Calculated properties

tetragonal W2Al [I4/mmm, no. 139] by r2SCAN meta-GGA => net magnetic moment 0.00 μB per atom
rhombohedral Hg2Ni3TeO8 [R-3m, no. 166] by r2SCAN+U => net magnetic moment 0.00 μB per atom
hexagonal MoTc6Ge [P-6m2, no. 187] by r2SCAN meta-GGA => net magnetic moment 0.00 μB per atom
monoclinic B3ON2F [Cm, no. 8] by r2SCAN+rVV10 => net magnetic moment 0.00 μB per atom